DFT results

[r2SCAN-L] RuNb7 (I4/mmm): atomic volume = 17 Å³/atom
[MACE-MPA-0 (machine-learned potential)] Co2Ni2Ru3 (C2/m): Hill shear modulus = 123.1 GPa, Young's modulus E in the Hill approximation = 315.2 GPa, Poisson's ratio (Voigt–Reuss–Hill average) = 0.281, longitudinal wave velocity of the polycrystalline aggregate = 6.257 km/s, polycrystalline transverse sound velocity = 3.454 km/s, Debye characteristic temperature from elastic data = 495.3 K
[DFT-PBEsol] Pb2Hg3S4Se (Imm2): conduction-band effective mass = 0.33 m₀
[DFT-r2SCAN] TaYO4 (Cmc2_1), +1.5% strain applied along the [001] axis (remark: doubtful): hole effective mass (harmonic mean over directions) = 2.229 m₀
[HSE12s] Al2NiFe (P4/mmm): theoretical bandgap energy = 0.0 eV
[PBEsol+DMFT] Mn4Hg3S3Te4 (R3m): largest persistent d-electron local moment in the paramagnet = 4.562 μB, largest unscreened (instantaneous) d-shell local moment = 4.600 μB
[MACE-MPA-0 (machine-learned potential)] Al2CoIr2FeTi2 (P-4m2): elastic constant C44 = 121.0 GPa, Poisson's ratio (Voigt–Reuss–Hill average) = 0.315, longitudinal wave velocity of the polycrystalline aggregate = 5.746 km/s, polycrystalline transverse sound velocity = 2.985 km/s, Debye characteristic temperature from elastic data = 417.2 K
[PET-OMat-S (machine-learned potential)] SnTi3 (Pm-3m), biaxial ε_∥ = -2.4%, (110) plane: ΔE vs. the undeformed cell = 13.17 meV/atom, average in-plane normal stress (+ tensile, − compressive) = -5.082 GPa
[BEEF-vdW] PbCdRb2Te4 (I-42m): formation energy from the elements = -0.6 eV atom⁻¹
[DFT-r2SCAN] GaZn2Ca3 (P-3m1), biaxial ε_∥ = +0.5%, (10-10) plane: density of states N(E) averaged over approximately E_F ± 0.4 eV = 0.535 states/eV per atom, ΔE vs. the undeformed cell = 0.156 meV/atom, average in-plane normal stress (+ tensile, − compressive) = 0.393 GPa
[optB88-vdW] Pb2Ge3Se5 (R-3m) (remark: doubtful: it includes the strain energy of another functional's geometry): formation energy from the elements = -0.4 eV atom⁻¹
[DFT-r2SCAN] Al5CuRu4 (P4/mmm), uniaxial [100] strain of +3%, laterally clamped: average nearest-neighbor distance ⟨d_NN⟩ = 2.579 Å, distance from copper to the closest atom in its first coordination shell = 2.645 Å, longest Cu–neighbour distance in the first coordination sphere = 3.105 Å